Computed values

Pb5Ge11 [P3m1]
functional: DFT-PBEsol
D(E) averaged from about 0.4 eV below to about 0.4 eV above EF: 0.242 states/eV per atom

InAlGe [P63/mmc]
functional: SevenNet-l3i5 (machine-learned potential)
average volume per atom: 23.8 Å³/atom

GdYPt2Sn2 [R3m], at the lattice parameters of GdYPt2Bi2
functional: hybrid DFT (HSE06)
total magnetic moment per atom: 1.31 μB per atom

Cd2Zn3S3Se2 [R3m]
functional: DFT-PBE
conduction-band effective mass: 0.11 m₀

In2NI [R3m]
functional: PBE+D3(BJ)
average volume per atom: 25.8 Å³/atom

ZrPtSi [F-43m]
functional: GW (G0W0 from PBE)
calculated Eg^dir: 2.533 eV

hexagonal close-packed Os, uniaxially strained by +2% along [11-20], zero transverse strain
functional: DFT-PBEsol
remark: without LO-TO splitting
highest Γ-point phonon frequency: 215 cm-1

rock-salt HfN [Fm-3m]
functional: revPBE
remark: without LO-TO splitting
highest Γ-point phonon frequency: 476 cm-1

YCr5Fe7 [Imm2], +2% isotropic strain within the (001) plane
functional: DFT-PBEsol
D(E) averaged from about 0.4 eV below to about 0.4 eV above EF: 1.174 states/eV per atom
spin polarization near the Fermi level: -4.45 %
maximum spin magnetic moment on a single atom: 1.772 μ_B
E_strain: 10.54 meV atom⁻¹
mean in-plane stress σ∥ (positive = tensile): 6.904 GPa

Ba3HfTi2O9 [Pmm2], biaxially strained by +1.6% in the (001) plane, cell otherwise fixed
functional: WC
remark: doubtful
directionally averaged hole effective mass (harmonic mean): 1.232 m₀

body-centered cubic Ag
functional: rSCAN
D(E) averaged from about 0.2 eV below to about 0.2 eV above EF: 0.269 states/eV per atom
Fermi velocity averaged over the Fermi surface: 14.53 10⁵ m/s

Pd3AgCu2Sn2 [Pm], +1.6% biaxial strain in the (001) plane
functional: WC
D(E) averaged from about 0.2 eV below to about 0.2 eV above EF: 0.401 states/eV per atom
E_strain: 4.121 meV atom⁻¹
mean in-plane stress σ∥ (positive = tensile): 2.528 GPa

Cu2PbSnTe4 [I-4], +1.6% biaxial strain in the (100) plane
functional: PBE+D3
D(E) averaged from about 0.2 eV below to about 0.2 eV above EF: 0.560 states/eV per atom
E_strain: 0.229 meV atom⁻¹
mean in-plane stress σ∥ (positive = tensile): 0.321 GPa

NbRu2Co3 [P3m1]
functional: MACE-MPA-0 (machine-learned potential)
remark: without LO-TO splitting
highest Γ-point phonon frequency: 253 cm-1

ordered ZnS0.75Te0.25 [Cm]
functional: PBE+D3(BJ)
bulk modulus K: 64 GPa

2H-NbSe2 [P63/mmc], biaxially strained by +1% in the (0001) plane, cell otherwise fixed
functional: optB88-vdW
D(E) averaged from about 0.2 eV below to about 0.2 eV above EF: 0.949 states/eV per atom

BaCdSn2 [Amm2]
functional: DFT-PBEsol
average volume per atom: 33.1 Å³/atom

ScGa2AlN4 [Pm]
functional: DFT-PBE
mass density: 4.566 g/cc
average distance from each atom to its closest neighbor: 1.948 Å
lattice parameter along the a axis: 5.195 Å
lattice constant b: 3.268 Å
cell length c: 5.728 Å
angle between the a and c axes of the conventional cell: 90.33 degrees

Si3GeSn2 [Imm2], -2% biaxial strain in the (001) plane
functional: DFT (r2SCAN)
longest Sn bond length in the first coordination shell: 2.736 Å
out-of-plane strain ε⊥ for the (001) orientation: 1.596 %

Na2Nb4O11 [C2/m]
functional: DFT-PBEsol
mass density: 3.984 g/cc
average distance from each atom to its closest neighbor: 1.897 Å
lattice parameter along the a axis: 16.03 Å
lattice constant b: 3.772 Å
cell length c: 11.13 Å
angle between the a and c axes of the conventional cell: 132.7 degrees
observed: Na2Nb4O11 (C2/c): density 4.75 g/cm³ (directly measured density)

FeCoGa2 [P4/mmm], -3.6% [110] uniaxial strain
functional: MACE-MPA-0 (machine-learned potential)
average volume per atom: 12.2 Å³/atom

MnAu2 [I4/mmm], at a pressure of 10 GPa
functional: DFT (r2SCAN)
calculated energy band gap: 0.00 eV

Pb2HgSe2Te [Immm]
functional: DFT (r2SCAN)
lattice parameter along the a axis: 4.410 Å
lattice constant b: 6.084 Å
cell length c: 13.04 Å
mass density: 8.550 g/cc
average distance from each atom to its closest neighbor: 3.030 Å

Ga5AlAs6 [C222]
functional: GFN1-xTB (tight binding)
remark: without LO-TO splitting
highest Γ-point phonon frequency: 321 cm-1

Cu2GaAlO4 [P-3m1]
functional: DFT-PBEsol
shear modulus (VRH average): 71.67 GPa
Hill Young's modulus EH: 189.1 GPa
elastic stiffness coefficient c11: 268.4 GPa
elastic stiffness coefficient c12: 83.30 GPa
elastic stiffness coefficient c13: 103.3 GPa

Ba2CaOsO6 [Fm-3m], at a pressure of 6 GPa
functional: DFT (LDA)
D(E) averaged from about 0.2 eV below to about 0.2 eV above EF: 0.648 states/eV per atom
spin polarization near the Fermi level: 21.06 %
maximum spin magnetic moment on a single atom: 0.421 μ_B

Na2MnGeO5 [P4/nmm]
functional: PBE+U
lattice parameter along the a axis: 6.633 Å
cell length c: 5.242 Å

Ta2W2Se5Te3 [P3m1], +1.5% isotropic strain within the (0001) plane
functional: DFT (LDA)
remark: doubtful: the average over energy may be far from the value at the Fermi level itself, and can even change the other way
D(E) averaged from about 0.4 eV below to about 0.4 eV above EF: 0.377 states/eV per atom

BaSrFeBiSe6 [F-43m], at a pressure of 1.5 GPa
functional: DFT-PBEsol
D(E) averaged from about 0.2 eV below to about 0.2 eV above EF: 0.828 states/eV per atom
spin polarization near the Fermi level: -27.58 %
maximum spin magnetic moment on a single atom: 2.358 μ_B

FeCoPd [I4mm]
functional: DFT (LDA)
total magnetic moment per atom: 1.60 μB per atom

SnSi4C [P3m1], -0.8% isotropic strain within the (0001) plane
functional: MACE-MPA-0 (machine-learned potential)
remark: doubtful: it relaxed to a cell whose proportions differ from the given one's by over 8%
average volume per atom: 18.3 Å³/atom

PbSi2N4 [Cc]
functional: DFT-PBEsol
mass density: 6.407 g/cc
average distance from each atom to its closest neighbor: 1.784 Å
lattice parameter along the a axis: 6.656 Å
lattice constant b: 10.07 Å
cell length c: 5.865 Å
angle between the a and c axes of the conventional cell: 122.6 degrees